Calculated properties

At the r²SCAN level, Sb2Al2PAs3 (R3m) shows a lowest optical phonon at the zone centre (negative if imaginary) of -31.04 cm⁻¹.
According to r²SCAN, Rh3Ir (Pm-3m) (-1.5% uniaxial strain along [001]) has a lowest optical phonon at the zone centre (negative if imaginary) of 154.8 cm⁻¹.
At the PBEsol level, TlHBr (No. 71) (remark: doubtful) shows a lowest optical phonon at the zone centre (negative if imaginary) of -166.5 cm⁻¹.
At the r²SCAN level, CdSiN2 (No. 122) (pressure: 2 GPa) shows a lowest optical phonon at the zone centre (negative if imaginary) of 128.7 cm⁻¹, a mean lattice thermal conductivity at 300 K of 26.34 W/(m K), a lattice thermal conductivity across the c axis at 300 K of 27.04 W/(m K), a lattice thermal conductivity along the c axis at 300 K of 24.92 W/(m K) and a mean lattice thermal conductivity at 300 K with a single isotope of each element of 28.07 W/(m K).